rSCAN predicts that Ga2Al2N3Sb in Pm has a mean density of states in a window of roughly ±0.2 eV centred on E_F of 0.147 states/eV per atom.
DFT (PBEsol) predicts that Hf4PtCd in C2/m has a mean density of states in a window of roughly ±0.2 eV centred on E_F of 0.608 states/eV per atom.
LDA (VWN) predicts that tetragonal NbRhCo2 in P4/mmm, no. 123 has a mean density of states in a window of roughly ±0.2 eV centred on E_F of 0.873 states/eV per atom and an average Fermi velocity of 3.160 10⁵ m/s.
DFT (PBEsol) predicts that cubic V2MoRu in Fm-3m, no. 225 (at 3 GPa) has a mean density of states in a window of roughly ±0.2 eV centred on E_F of 0.520 states/eV per atom.